DFT results

DFT (r2SCAN) gives diffusion of the pair of substitutional Al and a vacancy on Si sites along the Σ5 (310)[001] symmetric tilt grain boundary in fluorite NiSi2 (remark: not checked against measurements) a segregation energy of the defect from the NiSi2 lattice interior (negative = trapped at the boundary) of 0.46 eV.
DFT (r2SCAN) gives diffusion of the interstitial F along the coincidence interface of Si-terminated NiSi2(111) with Ti-terminated TiN(111) (matched at 7:12 surface cells, rotated by 10.9°, TiN strained by -2.8% and -2.8%) (remark: this method missed its lab check; an idealized interface) a segregation energy of the defect from the NiSi2 lattice interior (negative = trapped at the boundary) of -2.59 eV.